DFT results

- rhombohedral Bi2Se3 [R-3m], interstitial Cl: DD-RSH-CAM distance from the Cl atom to its nearest neighbour, Se (charge +1) 2.64 Å